harmonic transition-state theory on RPBE//rev-vdW-DF2 run on CHCHCC* → C2H2* + C2* on Al-terminated Ni2Al3(10-11) finished: log10 of the forward rate constant in s⁻¹ (200 °C) = 0.1, log10 of the forward rate constant in s⁻¹ (300 °C) = 2.5, log10 of the forward rate constant in s⁻¹ (400 °C) = 4.1, log10 of the backward rate constant in s⁻¹ (300 °C, per site at unit coverages) = 5.6
r2SCAN on r2SCAN+rVV10 geometries run on 2H-MoTe2 (space group P63/mmc) with F replacing 2.08% of the Te atoms (5.4×10²⁰ cm⁻³), bulk layered crystal, periodic array of neutral dopants, at the undoped r2SCAN+rVV10 lattice, site symmetry m, no spin-orbit coupling (remark: not checked against measurements; another form is close in energy, and other methods may prefer it) finished: theoretical mean energy of the majority-spin impurity band in the gap (above the valence band edge) = 0.22 eV, theoretical bottom of the majority-spin impurity band in the gap (above the valence band edge) = 0.20 eV, theoretical top of the majority-spin impurity band in the gap (above the valence band edge) = 0.25 eV, filling of the majority-spin impurity band in the gap = 100 %, share on F of the majority-spin impurity band in the gap = 4 %, share on F's neighbors of the majority-spin impurity band in the gap = 52 %
optB88-vdW on rev-vdW-DF2 geometries run on uncoated rutile-phase TiO2(110), ordered monolayer of the alcohol C8H18O (R-OH → RO* + H*, R = octyl, H* on a surface anion), 5.23 molecules per nm², 2 per cell (remark: not checked against measurements; sensitive to the slab's thickness; protons moved, so the layer isn't quite the equation's product) finished: reaction energy per molecule (from the uncoated surface and the gas, negative if favourable) = -1.79 eV
r2SCAN+rVV10//rev-vdW-DF2 run on surface reaction RuH2(PF3)2_ads → RuH(PF3)2_ads + H_ads on RuAl(110), Al/Ru termination (remark: this method puts whole depositions too far uphill; a bond is so stretched that an adsorbate may be little more than its pieces; a ligand is bound by another atom than usual; the slab's lower magnetic state isn't used) finished: reaction energy (each species adsorbed separately) = -0.20 eV
HSE06 on r2SCAN geometries run on amorphous In-Zn oxide (In:Zn = 5:1), Zn atom (bonded to 4 O; 3.84 Å from the defect) at an O vacancy holding one H (charge +1; as H on metal; the missing O was bonded to 3 In and 1 Zn; nearest metals In at 2.1 Å, In at 2.2 Å, In at 2.6 Å, Zn at 3.3 Å and In at 3.4 Å) (remark: such values missed their lab check; a learned potential made the glass) finished: quadrupole coupling C_Q of ⁶⁷Zn = 25.1 MHz
RPBE//r2SCAN+rVV10 run on Ni(111) with an adatom, reaction Ni* + 2 HCl(g) + 2 PMe3(g) → NiCl2(PMe3)2(g) + H2(g) at the added Ni atom (originally bonded to 3 Ni), 1.30 nm² cell (remark: not checked against measurements; another spin state is close in energy) finished: overall reaction energy per atom removed = -2.49 eV
HISS run on Cl interstitial in an amorphous In-Zn mixed oxide (In:Zn = 2:1 by moles of metal), at a site where it rests at charge -1 as a chloride ion, with Cl bonded to Zn at 2.51 Å, In at 2.63 Å, In at 2.71 Å, Fermi level at the conduction band minimum, against ½Cl2 (remark: a learned potential made the glass; not checked against measurements; one site in one model) finished: formation energy (charge -1) = -0.95 eV
PBEsol ΔSCF on r2SCAN+rVV10 geometries run on hydroxylated monoclinic HfO2(-111), with 2.3 terminal OH, 2.3 bridging OH and 2.3 H2O per nm², O atom (bonded to H and C, and to Hf of the surface; donating an H bond to O) of intact adsorbed iPrOH, coverage 0.76 per nm² (remark: its lab check passed, but had no case like this) finished: core-level O 1s binding energy (from the vacuum level of the adsorbate-free surface, calibrated to one measured line) = 538.02 eV, core-level O 1s binding-energy shift (relative to the substrate's own line) = 3.13 eV
DD-RSH-CAM run on Aurivillius-phase SrBi2Ta2O9 [Cmc21], Sc on Ta's site (remark: less sure for a partly filled d or f shell) finished: transition level below conduction band (+2/+1) = 3.33 eV, transition level below conduction band (+1/-2) = 2.96 eV
r2SCAN+rVV10 run on bare hexagonal La2O3(0001), top La atom (originally bonded to 6 O) carrying 2 CH3COO (the surface has 2 H on its O atoms), 1.20 nm² cell finished: Bader charge of the La atom = 2.12 e, total Bader charge of the ligands = -1.64 e, outward displacement of the La atom = 0.10 Å, length of the La atom's shortest bond to the surface = 2.30 Å, number of the La atom's remaining bonds to the surface = 5
DFT (r2SCAN) run on polar orthorhombic (Pca21) Hf0.5Zr0.5O2 with Ga on 12.5% of the cation sites and compensating vacancies on 3.12% of the O sites, clamped to the polar phase's (001) plane at +2% biaxial strain, in its own lowest orientation, one quasi-random Hf14Zr14Ga4O62 cell (remark: not checked against measurements) finished: shortest edge of the pseudocubic cell = 4.981 Å, middle edge of the pseudocubic cell = 5.127 Å, longest edge of the pseudocubic cell = 5.377 Å
rev-vdW-DF2//r2SCAN+rVV10 run on clean tantalum (110) surface, reaction ZnEt2 → ZnEt* + Et* (dissociative adsorption), 1.23 nm² cell (remark: r2SCAN+rVV10 missed its lab check on barriers) finished: activation barrier (from the adsorbed state) = 0.03 eV, transition-state energy (relative to the separated reactants) = -1.56 eV, reverse barrier = 1.03 eV